PBE0-D3(BJ) gives the gas-phase reaction Se(NHtBu)2 → Se(NHtBu) + NHtBu (remark: not checked against measurements) a bond dissociation enthalpy at 298 K of 198.5 kJ/mol and a reaction entropy at 298 K and 1 bar of 213 J/(mol K).
CCSD(T)//PBE0-D3(BJ) gives the gas-phase reaction InH2(NCO) → InH2 + NCO (remark: not checked against measurements) a bond dissociation enthalpy at 298 K of 396.7 kJ/mol.
r2SCAN-D4//PBE0-D3(BJ) predicts that the gas-phase reaction ZrCl3(OSiH3) → ZrCl2(OSiH3) + Cl (remark: not checked against measurements) has a bond dissociation enthalpy at 298 K of 488.5 kJ/mol.
ωB97M-V//PBE0-D3(BJ) gives the gas-phase reaction SeMe(NH2) → SeMe + NH2 (remark: not checked against measurements) a bond dissociation enthalpy at 298 K of 237.5 kJ/mol, a Gibbs energy of reaction at 298 K and 1 bar of 193 kJ/mol, a Gibbs energy of reaction at 500 K and 1 bar of 163 kJ/mol and a Gibbs energy of reaction at 700 K and 1 bar of 133 kJ/mol.
r2SCAN-D4//PBE0-D3(BJ) gives the gas-phase reaction GeFCl3 → GeFCl2 + Cl a bond dissociation enthalpy at 298 K of 368.5 kJ/mol.
ωB97M-V//PBE0-D3(BJ) predicts that the gas-phase reaction Mo(C2H4)(CO)5 → Mo(C2H4)(CO)4 + CO (remark: this method missed its lab check) has a bond dissociation enthalpy at 298 K of 136.8 kJ/mol, a Gibbs energy of reaction at 298 K and 1 bar of 89 kJ/mol, a Gibbs energy of reaction at 500 K and 1 bar of 56 kJ/mol and a Gibbs energy of reaction at 700 K and 1 bar of 23 kJ/mol.
PBE0-D3(BJ) gives the gas-phase reaction WCl5(NMe3) → WCl5 + NMe3 (remark: this method missed its lab check; spin-orbit coupling is treated only roughly) a bond dissociation enthalpy at 298 K of 93.9 kJ/mol and a reaction entropy at 298 K and 1 bar of 171 J/(mol K).
PBE0-D3(BJ) gives the gas-phase reaction Hf(hmds)(OMe)3 → Hf(OMe)3 + hmds (hmds: bis(trimethylsilyl)amido) (remark: not checked against measurements) a bond dissociation enthalpy at 298 K of 452.1 kJ/mol and a reaction entropy at 298 K and 1 bar of 240 J/(mol K).
ωB97M(2)//PBE0-D3(BJ) predicts that the gas-phase reaction Co(acac)(cod) → Co(acac) + cod (acac: acetylacetonato, cod: 1,5-cyclooctadiene) (remark: not checked against measurements; the functionals disagree widely; a ground state's spin is unsure) has a bond dissociation enthalpy at 298 K of 236.0 kJ/mol.
CCSD(T)//PBE0-D3(BJ) predicts that the gas-phase reaction NbCl → Nb + Cl (remark: not checked against measurements; spin-orbit coupling is treated only roughly) has a bond dissociation enthalpy at 298 K of 431.7 kJ/mol.
ωB97M(2)//PBE0-D3(BJ) gives the gas-phase reaction BCl2(OtBu) → BCl(OtBu) + Cl (remark: not checked against measurements) a bond dissociation enthalpy at 298 K of 495.1 kJ/mol.
ωB97M-V//PBE0-D3(BJ) predicts that the gas-phase reaction Bi(nPr)Cl2 → BiCl2 + nPr (remark: not checked against measurements) has a bond dissociation enthalpy at 298 K of 200.1 kJ/mol, a Gibbs energy of reaction at 298 K and 1 bar of 145 kJ/mol, a Gibbs energy of reaction at 500 K and 1 bar of 106 kJ/mol and a Gibbs energy of reaction at 700 K and 1 bar of 67 kJ/mol.
ωB97M-V//PBE0-D3(BJ) predicts that the gas-phase reaction Ti(NHtBu)(OMe)3 → Ti(OMe)3 + NHtBu (remark: not checked against measurements) has a bond dissociation enthalpy at 298 K of 307.4 kJ/mol, a Gibbs energy of reaction at 298 K and 1 bar of 240 kJ/mol, a Gibbs energy of reaction at 500 K and 1 bar of 192 kJ/mol and a Gibbs energy of reaction at 700 K and 1 bar of 145 kJ/mol.
CCSD(T)//PBE0-D3(BJ) predicts that the gas-phase reaction ZrF4 → ZrF3 + F (remark: not checked against measurements) has a bond dissociation enthalpy at 298 K of 650.5 kJ/mol.
CCSD(T)//PBE0-D3(BJ) gives the gas-phase reaction GeCl3(OiPr) → GeCl3 + OiPr (remark: not checked against measurements) a bond dissociation enthalpy at 298 K of 380.6 kJ/mol.
r2SCAN-D4//PBE0-D3(BJ) gives the gas-phase reaction SiCl(OMe)3 → SiCl(OMe)2 + OMe (remark: not checked against measurements) a bond dissociation enthalpy at 298 K of 473.3 kJ/mol.
CCSD(T)//PBE0-D3(BJ) gives the gas-phase reaction ScF → Sc + F (remark: not checked against measurements; a ground state's spin is unsure; the program warned about an electronic state) a bond dissociation enthalpy at 298 K of 603.2 kJ/mol.
PBE0-D3(BJ) predicts that the gas-phase reaction AlF3(C2H4) → AlF3 + C2H4 (remark: this method missed its lab check) has a bond dissociation enthalpy at 298 K of 71.0 kJ/mol and a reaction entropy at 298 K and 1 bar of 126 J/(mol K).
CCSD(T)//PBE0-D3(BJ) predicts that the gas-phase reaction BH2I → BHI + H (remark: not checked against measurements) has a bond dissociation enthalpy at 298 K of 431.7 kJ/mol.
ωB97M(2)//PBE0-D3(BJ) gives the gas-phase reaction W(NtBu)2(NMe2)2 → W(NtBu)2(NMe2) + NMe2 (remark: not checked against measurements) a bond dissociation enthalpy at 298 K of 359.8 kJ/mol.
PBE0-D3(BJ) predicts that the gas-phase reaction BCl3(NH2Me) → BCl3 + MeNH2 (remark: this method missed its lab check) has a bond dissociation enthalpy at 298 K of 129.2 kJ/mol and a reaction entropy at 298 K and 1 bar of 164 J/(mol K).
r2SCAN-D4//PBE0-D3(BJ) gives the gas-phase reaction SnF → Sn + F (remark: spin-orbit coupling is treated only roughly) a bond dissociation enthalpy at 298 K of 471.3 kJ/mol.
ωB97M(2)//PBE0-D3(BJ) predicts that the gas-phase reaction PMe2(SMe) → PMe2 + SMe (remark: not checked against measurements) has a bond dissociation enthalpy at 298 K of 282.9 kJ/mol.
PBE0-D3(BJ) predicts that the gas-phase reaction SeCl(OtBu) → SeCl + OtBu (remark: not checked against measurements) has a bond dissociation enthalpy at 298 K of 225.3 kJ/mol and a reaction entropy at 298 K and 1 bar of 165 J/(mol K).